Within r2SCAN, lanthana (space group R3̄c) is found to have an in-plane (ab) hole effective mass of 1.4 m₀ and a hole effective mass along c of 2.9 m₀.
K₃PuO₄(OH)₂·2H₂O (space group P2₁/c) was studied in r2SCAN, where its effective mass of holes in the [101̄] direction equals 2.7 m₀, its m*h,b equals 4.8 m₀ and its hole mass along an axis tilted 3° from [101] equals 8.8 m₀.
Within r2SCAN, yttrium oxytungstate (space group P2₁2₁2₁) is found to have a hole effective mass along a of 2.9 m₀, a m*h,b of 15 m₀ and a hole effective mass along c of 17 m₀.
Within r2SCAN, bismuth oxide fluoride (space group R3̄m) is found to have an in-plane (ab) hole effective mass of 1.9 m₀ and a hole effective mass along c of 2.6 m₀.